At the PET-OMAD-S (machine-learned potential) level, tantalum replacing niobium in NbSi2Ti in Immm (1 in 8) shows an energy of substitution of 0.2 eV. According to r²SCAN+D3(BJ), fluorine replacing oxygen (site 3 of 4) in K6O7Si2 in P2_1/c (1 in 14) (remark: doubtful: it includes the strain energy of another functional's geometry) has an energy of substitution of 1.6 eV. According to DFT-PBE, cerium replacing silicon in β-trisilicon tetranitride (1 in 12) (remark: doubtful) has an energy of substitution of 2.8 eV. At the PBE+D3(BJ) level, selenium replacing iodine in I2InP2V in P-6m2 (1 in 8) shows an energy of substitution of 0.6 eV. According to DFT-PBEsol, platinum replacing iridium in Al4CuIr in R-3m (1 in 4) (remark: doubtful: it includes the strain energy of another functional's geometry) has an energy of substitution of -0.6 eV. At the DFT (LDA) level, bismuth replacing tin in GeSi2Sn in P-6m2 (1 in 8) (remark: doubtful: it includes the strain energy of another functional's geometry) shows an energy of substitution of 0.9 eV. According to PET-OMAD-S (machine-learned potential), Bi substituting for Sn in SnCSi6 in R3m (1 in 4) has an energy of substitution of 1.0 eV. According to MACE-MPA-0 (machine-learned potential), phosphorus replacing oxygen (6-fold site) in O6Sr2TiZr in I4/m (1 in 24) has an energy of substitution of 6.9 eV. At the DFT-PBEsol level, zinc replacing indium (site 1 of 2) in GaInP2 in R3m (1 in 8) shows an energy of substitution of 0.3 eV. According to DFT-PBEsol, P substituting for S (site 5 of 6) in HgZn2S3 in P3m1 (1 in 18) has an energy of substitution of 1.4 eV. At the DFT (LDA) level, nickel replacing indium in Ag3InO2 in R-3m (1 in 4) (remark: doubtful: it includes the strain energy of another functional's geometry) shows an energy of substitution of 0.4 eV. According to DFT-PBEsol, P substituting for S in CdMgSSe in Pmm2 (1 in 8) has an energy of substitution of 2.8 eV. According to DFT (LDA), sulfur replacing arsenic in AsB2N in P-4m2 (1 in 8) (remark: doubtful: it includes the strain energy of another functional's geometry) has an energy of substitution of -0.5 eV. At the DFT (LDA) level, bromine replacing sulfur (site 2 of 4) in MoS4Te4W3 in Pm (1 in 8) (remark: doubtful: it includes the strain energy of another functional's geometry) shows an energy of substitution of 0.7 eV. According to PET-OMAD-S (machine-learned potential), tin replacing indium in CuPt-ordered GaInSb2 (1 in 7) has an energy of substitution of 0.2 eV. At the PET-MAD-S 1.6 (machine-learned potential) level, Ga substituting for Sn in a sheet of ZrSnSe4 (1 in 6) shows an energy of substitution of 0.4 eV. According to WC, copper replacing cadmium (next to 1 S and 3 Se) in Cd2S5SeZn4 in P3m1 (1 in 6) has an energy of substitution of 0.9 eV. At the DFT-PBEsol level, O substituting for C in rock-salt TiC in Fm-3m (1 in 16) shows an energy of substitution of -4.4 eV. At the DFT (LDA) level, boron replacing carbon (next to 4 V and 2 Zr) in C2VZr in P4/mmm (1 in 16) shows an energy of substitution of -0.1 eV. According to DFT (r2SCAN), bismuth replacing silicon (site 2 of 2) in GeN8Si5 in I-4 (1 in 10) (remark: doubtful: it includes the strain energy of another functional's geometry) has an energy of substitution of 6.4 eV. At the DFT (r2SCAN) level, indium replacing silicon (next to 4 Si) in Si7Sn in P-43m (1 in 28) (remark: doubtful) shows an energy of substitution of 0.8 eV. At the DFT-PBEsol level, B substituting for Si (site 4 of 4) in SnSi4C3Ge2 in Cm (1 in 12) shows an energy of substitution of -0.9 eV. At the DFT (r2SCAN) level, arsenic replacing selenium (site 2 of 3) in Mo2Se3Te in P3m1 (under -1.5% of biaxial strain in the (0001) plane, 1 in 27) (remark: doubtful: it includes the strain energy of another functional's geometry) shows an energy of substitution of 1.6 eV. At the DFT (LDA) level, Mg substituting for Ga in Ge2SbGaTe5 in P3m1 (1 in 4) (remark: doubtful: it includes the strain energy of another functional's geometry) shows an energy of substitution of -1.0 eV. According to DFT-PBE, oxygen replacing nitrogen (next to 5 Sc) in GaN4Sc3 in Pm (1 in 16) has an energy of substitution of -2.3 eV. At the RPBE+D3 level, gallium replacing beryllium in As2BeGe in R3m (1 in 7) (remark: doubtful: it includes the strain energy of another functional's geometry) shows an energy of substitution of -0.2 eV. According to DFT-PBEsol, Co substituting for Mg (4-fold site) in Mg2AlN2I in I-4m2 (1 in 10) has an energy of substitution of 3.1 eV. According to PBEsol+D3(BJ), fluorine replacing oxygen (site 1 of 2) in Mg2SiO4 (dimagnesium silicate) in P-3m1 (1 in 24) (remark: doubtful: it includes the strain energy of another functional's geometry) has an energy of substitution of 3.0 eV. According to PET-MAD-S 1.6 (machine-learned potential), arsenic replacing tellurium (site 3 of 5) in BeCd2Mg2Te5 in Cm (1 in 15) has an energy of substitution of 1.2 eV. According to SevenNet-0 (machine-learned potential), oxygen replacing nitrogen (next to 2 Al and 4 Sc) in AlN4Sc2Y in Pmmm (1 in 16) has an energy of substitution of -3.0 eV. At the WC level, indium replacing bismuth (site 2 of 3) in PtBi2 (platinum dibismuthide) in P31m (1 in 18) (remark: doubtful: it includes the strain energy of another functional's geometry) shows an energy of substitution of 0.0 eV. At the revPBE+D3(BJ) level, silicon replacing gallium in Al7Ga in Cmmm (1 in 4) (remark: doubtful: it includes the strain energy of another functional's geometry) shows an energy of substitution of 0.2 eV.